First-principles data

Task: estimate the Meep, on r²SCAN+U with the gap of HSE06 result for NaCr3O8 [#12].
Answer: extinction ratio of the wire-grid polariser at a wavelength of 248 nm 26.9 dB and WGP transmittance at 248 nm 48 %

Q: What does Meep, on r²SCAN with the gap of HSE06 give for Gd6WO12 [#148]?
A: The extinction ratio of the wire-grid polariser at a wavelength of 248 nm is 6.7 dB and the WGP transmittance at 248 nm is 79 %.

Task: estimate the Meep, on r²SCAN result for Sc4S3 [Cmmm].
Answer: extinction ratio of the wire-grid polariser at a wavelength of 248 nm 20.3 dB and WGP transmittance at 248 nm 48 %

Task: estimate the Meep, on r²SCAN+rVV10 with the gap of HSE06 result for SnGe3Te4 [R3m].
Answer: extinction ratio of the wire-grid polariser at a wavelength of 248 nm 17.6 dB and WGP transmittance at 248 nm 45 %

Task: estimate the Meep, on r²SCAN result for NaSrZn2GaSi [#69].
Answer: extinction ratio of the wire-grid polariser at a wavelength of 248 nm 19.8 dB and WGP transmittance at 248 nm 44 %

Q: What does Meep, on r²SCAN+U with the gap of HSE06 give for double perovskite Sr2CuTeO6?
A: The extinction ratio of the wire-grid polariser at a wavelength of 248 nm is 6.0 dB and the WGP transmittance at 248 nm is 77 %.

Task: estimate the Meep, on r²SCAN result for ThCr2Si2 [#139].
Answer: extinction ratio of the wire-grid polariser at a wavelength of 248 nm 30.2 dB and WGP transmittance at 248 nm 46 %

Task: estimate the Meep, on r²SCAN with the gap of HSE06 result for BaRuO4 [#88].
Answer: extinction ratio of the wire-grid polariser at a wavelength of 248 nm 19.2 dB and WGP transmittance at 248 nm 52 %

Task: estimate the Meep, on r²SCAN with the gap of ABINIT's r²SCAN result for 4H-SiC [#186] (gap: own, wavelength: 248, period: 100, width: 30, height: 150).
Answer: extinction ratio of the wire-grid polariser at a wavelength of 248 nm 7.2 dB and WGP transmittance at 248 nm 61 %

Task: estimate the Meep, on r²SCAN+rVV10 with the gap of HSE06 result for GeSiTe3 [#2].
Answer: extinction ratio of the wire-grid polariser at a wavelength of 248 nm 42.6 dB and WGP transmittance at 248 nm 42 %

Q: What does Meep, on PBEsol give for Li2BaPb3 [#191] (gap: HSE06, wavelength: 248, period: 100, width: 30, height: 150)?
A: The extinction ratio of the wire-grid polariser at a wavelength of 248 nm is 17.7 dB and the WGP transmittance at 248 nm is 46 %.

Task: estimate the Meep, on r²SCAN result for CoRh2O4 [#227] (gap: own, wavelength: 248, period: 100, width: 30, height: 150).
Answer: extinction ratio of the wire-grid polariser at a wavelength of 248 nm 17.8 dB and WGP transmittance at 248 nm 55 %

Q: What does Meep, on r²SCAN+U with the gap of HSE06 give for delafossite CuFeO2 [#166]?
A: The extinction ratio of the wire-grid polariser at a wavelength of 248 nm is 37.9 dB and the WGP transmittance at 248 nm is 44 %.

Q: What does Meep, on r²SCAN+rVV10 give for AgHg2AlTe4 [I-42m] (gap: own, wavelength: 248, period: 100, width: 30, height: 150)?
A: The extinction ratio of the wire-grid polariser at a wavelength of 248 nm is 36.0 dB and the WGP transmittance at 248 nm is 43 %.

Q: What does Meep, on r²SCAN give for PbO2 [#62]?
A: The extinction ratio of the wire-grid polariser at a wavelength of 248 nm is 13.4 dB and the WGP transmittance at 248 nm is 58 %.

Q: What does Meep, on r²SCAN give for LiNdSb2 [#129]?
A: The extinction ratio of the wire-grid polariser at a wavelength of 248 nm is 27.9 dB and the WGP transmittance at 248 nm is 46 %.